We ran HISS on BaSc₂O₂ (I4/mmm) and found that its bulk elastic modulus is 44 GPa.
We ran DFT-r2SCAN on AlGa₃P₄ (P3m1) (sheared by +1.8% between the [0001] and [11̄00] axes) and found that its calculated minimum vertical band gap is 1.879 eV.
We ran evGW0@r2SCAN on Au2BrI (P-421m) (+1% uniaxial strain along [110]) and found that its calculated energy gap is 2.62 eV.
We ran DFT-r2SCAN on SrAuSn₂Si (I4mm) and found that its crystallographic density D_x is 7.441 g/cm³, its avg. NN distance r_NN is 2.799 Å, its unit-cell parameter a is 4.770 Å, its lattice parameter c is 10.79 Å and its d_avg (Au site to first-shell neighbours) is 2.411 Å.